amorphous Si3N4 surface with 4.3 NH2 and 4.3 NH groups per nm², Mg atom (bonded to 6 C, and to 2 N of the surface) of intact adsorbed MgCp2, adsorbate coverage of 0.86 per nm² by r²SCAN on r²SCAN+rVV10 geometries (remark: one small patch, and a learned potential made the glass; the surface is metastable, as it has a lower form; partly dissociated, with a bond stretched by over 18%) => Bader atomic charge q(Mg) in the electronic ground state 1.66 e, Bader charge of Mg with the core hole (hole charge included) 2.08 e, increase in the adsorbate's Bader electron population with the core hole (an overestimate of the charge transfer) 0.20
α-cristobalite SiO2(101) with 4.9 single silanols per nm², surface O atom (bonded to H and Si, and to Zr of the adsorbate; level with the adsorbate-free surface's top heavy atom) beside the adsorbed product of the step Zr-O-H* + HfCl4 → Zr-O-HfCl3* + HCl (earlier: ZrCl4 binds at O-H and loses Cl as HCl, then H2O replaces the grafted group's Cl with OH, releasing HCl (three times)), coverage 0.61 per nm² by PBEsol ΔSCF on r²SCAN+rVV10 geometries (remark: its lab check passed, but had no case like this; the product may have lower forms) => O 1s BE (vs. E_vac of the adsorbate-free surface, one-point calibration to experiment) 539.64 eV, O 1s core-level shift with respect to the substrate line 1.70 eV
bare Co(0001), surface Co atom (bonded to 9 Co, and to Mo of the adsorbate; 0.1 Å below the adsorbate-free surface's top heavy atom) beside intact adsorbed MoO2Cl2, coverage 1.19 per nm² by r²SCAN on r²SCAN+rVV10 geometries (remark: partly dissociated, with a bond stretched by over 18%; at best metastable, as a reacted form is lower) => Bader atomic charge q(Co) in the electronic ground state -0.12 e, Bader charge of Co with the core hole (hole charge included) -0.19 e, ground-state μ_spin(Co) 1.60 μB, m_spin at the Co site (core hole present) 0.30 μB
β-Ga2O3 (C2/m) with 4.17% Mo occupancy of the Ga sublattice (N_Mo = 1.6×10²¹ cm⁻³), periodically repeated neutral dopants, site with 6 O neighbors, r2SCAN lattice constants of the pristine host, no SOC by TASK on r²SCAN geometries (remark: not checked against measurements) => dopant-induced VB edge shift (host-core reference) -0.036 eV, unfolded spectral weight of the valence band maximum 98 %, Mo contribution to the valence band maximum 0.1 %, exchange splitting of the valence band maximum (minority minus majority spin) 0.013 eV, EC(doped) − EC(undoped) with the host cores aligned 0.124 eV, Bloch character retained by the conduction band edge 96 %
GaN (hexagonal, P63mc) with 2.78% Se occupancy on the N site (1.2×10²¹ cm⁻³), periodic dopants in charge state q = 0, undoped lattice parameters from r2SCAN, w/o SOC by TASK on r²SCAN geometries (remark: the same calculation in HSE06 missed its lab check) => m*_opt ∥ c (undoped host, rigid bands, same n) 0.409 m_0, optical effective mass for E ⊥ c (pure host, rigid bands, equal electron count) 0.465 m_0
wurtzite ZnO with 25% Be on the cation sublattice, (0001)-oriented film at +3% biaxial strain, single Zn36Be12O48 special quasirandom structure, monodomain by GGA-PBEsol (remark: not checked against measurements) => piezoelectric modulus e33 1.66 C/m2, piezoelectric modulus e31 -0.31 C/m2, piezoelectric modulus e15 -0.25 C/m2, substrate-clamped piezoelectric coefficient (e31,f) -1.17 C/m2
cristobalite-like GeSe2 [I-42d, #122], W_Ge center by r²SCAN+rVV10 with HSE06 band edges (remark: such peaks were too low in GaN) => PL peak position for radiative electron capture by the +1 charge state 1.23 eV
bare TiN(100), C atom (bonded to 2 H, C and S) of intact adsorbed EtSH, coverage 0.86 per nm² by r²SCAN on r²SCAN+rVV10 geometries (remark: the hole is probably overscreened in this small cell) => Bader charge of C with the core hole (hole charge included) -1.07 e, increase in the adsorbate's Bader electron population with the core hole (an overestimate of the charge transfer) 0.82
reaction SnF2Cl2(g) + e⁻ → SnF2Cl⁺(g) + Cl(g) + 2e⁻ by r²SCAN-D4//ωB97X-D3(BJ) (remark: not checked against measurements) => Eth (thermochemical, 0 K) 13.10 eV
bare Cu(111), C atom (bonded to 3 H and Si; one of 3 alike) of intact adsorbed SiMe3(OMe), coverage 1.14 per nm² by PBEsol ΔSCF on r²SCAN+rVV10 geometries (remark: its lab check passed, but had no case like this; the hole is probably overscreened in this small cell) => carbon 1s electron binding energy below the Fermi level after calibration against a single experimental peak 283.99 eV
H3PO4 attack on a Si(OSiH3)2F-OSiH3 cluster representing SiO2 with Si–O bond rupture in aqueous medium, 3 extra explicit H2O, [etchant] = 1 M, associative alternative to the lowest pathway found by ωB97M-V/C-PCM//B3LYP-D4 (remark: this method missed its lab check) => ΔG‡ at 25 °C (maximum rise in G from the reactants or any prior minimum) 74.2 kJ/mol
the gas-phase dissociation Zr(NEt2)2⁺ (rearranged) → Zr(NEt2) + NEt2⁺ (rearranged) by ωB97M-V//ωB97X-D3(BJ) (remark: not checked against measurements; a ground state's spin is unsure) => dissociation energy D_0 3.87 eV
ZnF2(110) slab, reaction Zn* + 2 F* + 2 pyridine(g) → Zn vacancy + ZnF2(py)2(g) (py = pyridine) at a top Zn atom (originally bonded to 5 F), 1.65 nm² surface cell by r²SCAN+rVV10 (remark: not checked against measurements) => overall reaction energy per removed atom 1.84 eV
reaction SiH3SiH2SiH2* → SiH2SiH2* + SiH3* on Si/Ti-terminated C54-TiSi2(131) (axes a < b < c) by optB88-vdW//rev-vdW-DF2 (remark: not checked against measurements; a bond is so stretched that an adsorbate may be little more than its pieces) => reaction energy with each species adsorbed separately -0.60 eV
Pd on Zr(0001) in pseudomorphic registry by rev-vdW-DF2 (remark: the same calculation in r2SCAN+rVV10 missed its lab check on wetting) => differential formation energy per atom of monolayer 1, unstrained bulk metal reference (wetting if negative) -1.04 eV, energy per atom to add ML 2, referenced to strain-free bulk metal 0.65 eV, energy per atom to add ML 3, referenced to strain-free bulk metal 0.34 eV, surface energy change Δγ at 1 ML, with the film metal referenced to its bulk -1.87 J/m^2, Eb(1 ML) = (E_slab + N E_atom − EML/slab)/N 5.06 eV, subsurface burial energy of the first monolayer, per atom (negative if burial is favored) 0.39 eV
amorphous InGaZnO4 cooled from the melt at 270 K/ps, O atom (bonded to 1 In and 2 Ga; 3.00 Å from the defect) at an O vacancy holding two H (charge +2; as one H on metal and a hydroxyl; the missing O was bonded to 2 In, 1 Ga and 1 Zn; nearest metals Ga at 1.7 Å, Zn at 2.2 Å, In at 2.3 Å, In at 2.3 Å and In at 3.7 Å) by LAK on r²SCAN geometries (remark: such values missed their lab check; a learned potential made the glass) => ¹⁷O C_Q 3.62 MHz
electron-impact fragmentation of Si2H5Cl gas into the anion SiH2Cl⁻ and the cation SiH3⁺, parent molecule: chlorodisilane by PBE0-D3(BJ)//ωB97X-D3(BJ) (remark: not checked against measurements) => Eth (thermochemical, 0 K) 9.62 eV
nitrogen-on-oxygen substitutional defect in amorphous indium-gallium-zinc oxide (In:Ga:Zn molar ratio of 3:2:1), at an O site with original In–O bond lengths of 2.08, 2.13 and 2.27 Å by HSE06 (relaxed in HSE06) (remark: a learned potential made the glass; not checked against measurements, and a related check on crystals missed; one site in one model) => (1+/0) charge transition level below the CBM 0.56 eV, (0/1−) charge transition level below the CBM 1.01 eV, (1+/1−) charge transition level above the VBM 1.65 eV, (1+/0) charge transition level above the VBM 1.87 eV, (0/1−) charge transition level above the VBM 1.42 eV
4H-SiC with a nitrided SiO2 dielectric on its polar faces, added C atom (bonded to 4 C at 1.63 to 1.69 Å; 5.8 Å into the 4H-SiC from the interface at the Si face (0001) of 4H-SiC) at C on Si's site (charge 0; 5.8 Å into the 4H-SiC from the interface at the Si face (0001) of 4H-SiC) in a stack by PBEsol ΔSCF on HSE06 geometries (remark: atoms' shifts narrowly missed their lab check; one small model of the interface) => C 1s core-level shift (CLS) referenced to the average binding energy inside the 4H-SiC with the defect absent 3.14 eV, initial-state contribution to the C 1s core-level shift relative to the mean line position inside defect-free 4H-SiC 3.21 eV, C 1s final-state shift with respect to the mean line in the interior of pristine 4H-SiC -0.07 eV
gaseous SiMeI3, name: triiodo(methyl)silane by r²SCAN-D4//ωB97X-D3(BJ) (remark: not checked against measurements) => VIE 8.77 eV, IE_ad (rearranged cation structure) 8.83 eV, EA (vertical) 0.32 eV, EA_ad 1.50 eV, anion vertical electron detachment energy (VEDE) 2.47 eV
wurtzite AlN with 16.7% Sc on the cation sublattice, the Sc atoms occupying only every other basal plane, fully relaxed Al40Sc8N48 supercell, single-domain by GGA-PBEsol => d33 10.7 pm/V, d31 -4.2 pm/V, d15 -3.3 pm/V, effective piezoelectric coefficient d33,f of a clamped film along c 6.96 pm/V
the reaction Al(CH3)Cl* → AlCl* + CH3* on Al/Rh-terminated RhAl(110) by optB88-vdW//rev-vdW-DF2 (remark: this method puts whole depositions too far uphill) => reaction energy with each species adsorbed separately 0.15 eV
Hf substituting for Mo in free-standing monolayer 2H-MoTe2 by HSE (remark: a lower bound, as the guest's own compounds aren't counted; not checked against measurements) => defect formation energy in the neutral charge state, Mo-rich limit, hcp Hf reference -0.73 eV, defect formation energy in the neutral charge state, Te-rich limit, hcp Hf reference -1.73 eV
Hf0.5Zr0.5O2 with the monoclinic P21/c crystal structure, εxx = εyy = -3% referred to the polar phase's (001) plane, this phase's own lowest-energy orientation, one SQS realization, Hf16Zr16O64 by LDA (remark: not checked against measurements) => film energy relative to the polar orthorhombic phase (Pca2_1) film -34.8 meV per formula unit
gas-phase reaction Lu(NEtMe)3 → Lu(NEtMe)2 + NEtMe by ωB97M-V//PBE0-D3(BJ) (remark: not checked against measurements) => BDE at 298 K 355.6 kJ/mol, reaction free energy at 298 K and 1 bar 291 kJ/mol, reaction free energy at 500 K and 1 bar 247 kJ/mol, reaction free energy at 700 K and 1 bar 203 kJ/mol
initially bare bixbyite In2O3(111), after adsorbing 20.3 H per nm², removal of one surface atom as H2O(g), 1.78 nm² cell by r²SCAN+rVV10 (remark: not checked against measurements; a rebuilt layer, which a real surface needn't reach; an upper bound; electrons probably enter the slab's conduction band, so it's sensitive to the cell and method) => energy of removal at the most favourable site found, using surface ligands where any are needed 0.77 eV
cation-deficient wurtzite GaN with 4.17% of cation sites vacant to compensate Ti on 12.5% of cation sites, fully relaxed, single Ga40Ti6N48 SQS by r²SCAN+rVV10 (remark: the same calculation in HSE06 missed its lab check) => theoretical band gap (counting any defect levels) 1.91 eV
amorphous oxide with a metal composition of In:Ga:Zn = 3:1:1, O atom (bonded to 1 In and 2 Zn; 3.20 Å from the defect) at interstitial H (charge +1; as a hydroxyl; nearest metals In at 2.6 Å, In at 2.7 Å, In at 2.8 Å, Ga at 2.8 Å and In at 3.0 Å) by r²SCAN (remark: such values missed their lab check; a learned potential made the glass; the sign means little, as η is near 1) => ¹⁷O C_Q 4.42 MHz, EFG asymmetry parameter η 0.97
a free-standing (100) film of 6 cation layers cut from antipolar orthorhombic (Pbca) ZrO2, indexed on a 10.1 × 5.3 × 5.1 Å cell, with 2 NH3 taken up on each face per 27 Å² cell by HSE06 on r²SCAN+rVV10 geometries (remark: not checked against measurements; sensitive to the arrangement of H; the k-mesh can miss a band edge) => average bulk-based EA of the two surfaces -0.15 eV
Si-I, Sc_Si center, total magnetization (μB): 0 for q = +1, 1 for q = 0, metastable minimum for q = 0 by HSE (remark: it has rearranged away from the named sites; such barriers missed their lab check, and real ones can be far lower) => Marcus barrier for conduction-band electron capture by the +1 charge state 1.40 eV, hole capture barrier Eb (classical, CCD, initial charge state q = 0) 0.32 eV, hole capture barrier from Marcus theory (initial charge state 0) 0.36 eV
scission of SiHCH3* into SiCH3* and H* on the (011) face of IrSi terminated by Si (axes b < a < c) by rev-vdW-DF2 (remark: not checked against measurements) => reaction energy with each species adsorbed separately 0.00 eV
Sn-doped m-ZrO2 (P21/c), 3.12 cat% Sn, fully relaxed, single Zr31SnO64 SQS by r²SCAN+rVV10 (remark: not checked against measurements) => mean electronic dielectric constant 4.88